Simulation summary

According to DFT (PBEsol), cubic Ag<sub>4</sub>La<sub>3</sub>Li (#229) (remark: doubtful: the cell and its end members may not have kept one structure) has an excess enthalpy over a mechanical mixture of Pm-3m LiAg and Pm-3m LaAg of 62.06 meV atom⁻¹.
According to LAK, tetragonal Ag<sub>2</sub>LaLi (#123) (remark: doubtful: it includes the strain energy of another functional's geometry) has an excess enthalpy over a mechanical mixture of Pm-3m LiAg and Pm-3m LaAg of 118.9 meV atom⁻¹.